Formula & Symmetry & Case & Method & Remark & Substitution energy [eV] \\
\hline
NaBiF6 & R-3 & Mg substituting for Na, 1 in 4 & PBEsol+D3(BJ) & doubtful: it includes the strain energy of another functional's geometry & -3.01 \\
CaSiN$_{2}$ & Pna2$_{1}$ & point defect $\mathrm{O_{N}}$ (site 1 of 2), 1 out of 16 & SevenNet-l3i5+D3(BJ) (machine-learned potential) & - & -1.70 \\